compound	symmetry	functional	remark	ΔE_mix vs. Fm-3m Pb and Fm-3m Al [meV atom⁻¹]
AlPb	P4/mmm, #123	DFT-PBEsol	doubtful: the cell and its end members may not have kept one structure	265.9